First-principles data

Within GGA-PBEsol, a thin (101)-oriented layer of WGe2 (tungsten digermanide) (ca. 12 Å thick, outermost germanium exchanged for silicon) is found to have an average nearest-neighbor distance of 2.628 angstrom, a thickness d from the bottommost to the topmost atom of 10.96 angstrom and a minimum distance d_min from a substitution site to any atom in the rest of the slab of 2.592 angstrom.

The (100) face of Mg2ZnSSe2 [Cmc2_1] (18.5-Å-thick slab) was studied in HSE06, where its average nearest-neighbor distance equals 2.435 angstrom, its separation of the film's two opposite outermost atomic planes equals 16.68 angstrom and its shortest interatomic distance d_min equals 2.358 angstrom.

Co incorporated on the Pt sublattice (Co_Pt) in cubic Laves phase EuPt2 (1 in every 16 substituted) was studied in GGA-PBEsol (remark: doubtful), where its substitution energy E_sub equals 1.37 eV.

Within vdW-DF2, Mg2Cd3STe4 [Cm] is found to have a calculated band gap of 1.01 eV.

Within HSE06, the (11-20) face of BeZn2Se2Te [P3m1] (6.0-Å-thick slab) is found to have an E_vac − E_VBM of 6.19 eV.

Within MACE-MPA-0 (machine-learned potential), YPd2Ge2 [I4/mmm] is found to have an average volume per atom of 18.5 Å³ per atom.

ScTaO4 [P2/m] was studied in HISS+SOC, where its calculated direct band gap equals 5.834 eV and its median energy of optical excitations equals 10.56 eV.

Within HSE06, S incorporated on the O sublattice (S_O) in cubic antiperovskite K3OBr (x_S = 25%) is found to have an a-axis length of 5.389 angstrom, an average distance from the impurity site to the 6 nearest atoms of 2.966 angstrom and an atomic volume change ΔΩ/Ω0 of 9.923 %.

Within HSE06, a neutral As vacancy (site 3 of 4) in In5AlAs6 [R3] (48-atom cell) is found to have a calculated width of the largest electronic gap close to EF of 1.228 eV and a calculated HOMO-LUMO gap of 0.000 eV.

Cl incorporated on the P sublattice (Cl_P) in Ti5SbP2 [I4/mcm] (x_Cl = 25%) was studied in LAK, where its electronic DOS in a window of about ±0.4 eV centered on the Fermi energy equals 0.540 states/eV per atom.

Ba4AgAs [P2/m] was studied in HSE06, where its electronic DOS in a window of about ±0.4 eV centered on the Fermi energy equals 0.759 states/eV per atom.

Within GGA-PBEsol, the (10-10) face of MgVN2 [R-3m] (6.7-Å-thick slab) is found to have a calculated band gap of 0.00 eV.

The (100) face of Cs5H4Br [C2/m] (13.2-Å-thick slab) was studied in HSE06, where its E_vac − E_VBM equals 3.59 eV.

A free-standing 2D crystal of YHSe2 [P2_1/m] (N = 2 layers) was studied in HLE17, where its E_vac − E_VBM equals 7.49 eV.

P incorporated on the Sb sublattice (P_Sb) (next to 5 In and 1 Sb) in In3AsSb2 [C2/m] (1 in every 8 substituted) was studied in HSE06, where its electronic DOS in a window of about ±0.4 eV centered on the Fermi energy equals 0.270 states/eV per atom.

Within HSE06, Cd2ZnSeTe2 [I-4m2] is found to have a ΔEf of -0.65 eV/atom.

Within HSE12s, Zr incorporated on the Hf sublattice (Zr_Hf) in HfTaN2 [P-3m1] (1 in every 9 substituted) is found to have an electronic DOS in a window of about ±0.4 eV centered on the Fermi energy of 0.348 states/eV per atom.

Within GGA-PBEsol, a neutral In monovacancy (V_In) (site 4 of 5) in Au3In5Sn [P3m1] (36-atom cell, chemical potentials of the pure elements) is found to have a formation energy E_f of 0.96 eV.

The (11-20) face of ScAgTe2 [P-3m1] (10.4-Å-thick slab) was studied in r²SCAN, where its calculated direct band gap equals 1.012 eV.

Within rSCAN, a neutral N self-interstitial (N_i) in CaPtN [P4_2/mmc] (24-atom cell, chemical potentials of the pure elements) (remark: doubtful: it includes the strain energy of another functional's geometry) is found to have a formation energy E_f of 2.02 eV.

The (10-10) surface of Y3NiSn5 [P-62m] (13.3 Å film) was studied in r²SCAN, where its electronic DOS in a window of about ±0.2 eV centered on the Fermi energy equals 0.480 states/eV per atom.

Within PBEsol+DMFT, Cr2Co5Ir [I4/mmm] is found to have a maximum dynamically screened moment of a d shell in the paramagnetic state of 1.077 μ_B, a largest unscreened (instantaneous) d-shell local moment of 2.357 μ_B and a quasiparticle mass enhancement of 1.929.

Pd substituting for Cr (12-fold site) in Cr [Pm-3n] (1 in 32) was studied in optB86b-vdW (remark: doubtful: it includes the strain energy of another functional's geometry), where its substitution energy E_sub equals 0.49 eV.

Within r²SCAN, a thin (100)-oriented layer of CaCo4As2 (~14 Å thick, indexed on the ordered crystal's axes, outermost As replaced by Bi) is found to have an electronic DOS in a window of about ±0.2 eV centered on the Fermi energy of 0.737 states/eV per atom, a degree of spin polarisation around EF of -25.94 % and a largest single-site spin moment (m_max) of 1.760 μ_B.